According to r²SCAN+rVV10, InIBr4 in C2/c, #15 has an enthalpy of formation of -0.6 eV/atom.
At the DFT (r2SCAN) level, the random-alloy phase of Al3.5Co0.5C3 in R-3m, #166 shows an average magnitude of the local Co spin moment (atomic spheres) of 1.58 μB.